Calculated properties

With mTASK, we obtain for smithsonite (ZnCO3) (R-3c) a calculated E_g^dir − E_g (mTASK) of 0.92 eV.